Simulation summary

At the PBEsol on HSE06 geometries level, K at the Al position (K_Al) in wurtzite aluminium nitride (P63mc) (charge +1, spin 3/2, about C3v symmetry, nucleus: K with 5 N at 2.33 to 2.92 Å, part of the defect, 2.33 Å from the atom with the most spin) (remark: a state with opposed spins is lower; the ground state is unsure) shows a quadrupole coupling eQVzz/h of ³⁹K of -3.27 MHz and a net spin on the atom (in its Voronoi cell) of 0.135 electrons.